{"compound": "Sr4Ca4Ti3Ge5O24", "space_group": "P1", "method": "DFT (r2SCAN)", "formation energy [eV per atom]": -2.84}
{"compound": "cubic BaSrYNbO6", "space_group": "#216", "method": "DFT (r2SCAN)", "formation energy [eV per atom]": -3.35}